| Compound | Symmetry | Case | Theory | Result |
|---|---|---|---|---|
| ZrHf3S5Te3 | P3m1 | - | BEEF-vdW | density of states within about 0.4 eV of the Fermi level 0.287 states/eV per atom |
| PtTa | Pmma | - | LDA | density of states within about 0.4 eV of the Fermi level 0.762 states/eV per atom |
| Ru2SrGe2 | I4/mmm | - | r²SCAN | density of states within about 0.4 eV of the Fermi level 0.451 states/eV per atom |
| VTi3Zr2O2 | Imm2 | - | HSE06 | density of states within about 0.4 eV of the Fermi level 0.441 states/eV per atom; highest zone-centre vibration of the computed cell 538.8 cm⁻¹; energy of mixing from ZrTi2O and ZrV2O in the Cmmm structure 17.78 meV/atom |
| Au6LiAgZn4 | I4/mmm | - | mBEEF | density of states within about 0.4 eV of the Fermi level 0.245 states/eV per atom |
| BaSrPtI | P21/m | - | WC | density of states within about 0.4 eV of the Fermi level 0.440 states/eV per atom |
| Pb2CuAs3 | Cc | - | GGA-PBEsol | density of states within about 0.4 eV of the Fermi level 0.258 states/eV per atom |
| NbZrHfN3 | P-6m2 | - | HISS | density of states within about 0.4 eV of the Fermi level 0.286 states/eV per atom |
| Mg2LaYZn4In2 | C222 | - | rMS-RPBEl | density of states within about 0.4 eV of the Fermi level 0.513 states/eV per atom; energy of mixing from MgLaZn2In and MgYZn2In in the I-4m2 structure 1.938 meV/atom |
| TiZr3Se2Te6 | P2/m | +2% biaxial strain in the (001) plane, other dimensions held | optB88-vdW | density of states within about 0.4 eV of the Fermi level 0.367 states/eV per atom |
| Rh10ScZr | C2/m | -1.5% uniaxial strain along [100] | r²SCAN | density of states within about 0.4 eV of the Fermi level 1.070 states/eV per atom; energy relative to the unstrained cell 2.196 meV/atom; uniaxial stress, positive in tension -3.302 GPa |
| LuBiO2 | R-3m | - | HSE06 | density of states within about 0.4 eV of the Fermi level 0.145 states/eV per atom |